DFT results

| crystal | system | method | remark | surface deformation energy [eV] | adsorbate deformation energy [eV] | interaction energy (E_int) of the distorted fragments, adsorbate and surface [eV] | nonlocal dispersion contribution to the adsorption energy [eV] |
|---|---|---|---|---|---|---|---|
| EtOH adsorbed on bare monoclinic ZrO2(001) | associative (non-dissociative) adsorption at 0.93 nm⁻² | r²SCAN+rVV10 | the surface is metastable, as it has a lower form; at best metastable, as a reacted form is lower in r2SCAN+rVV10 | 0.27 | 0.10 | -2.15 | -0.28 |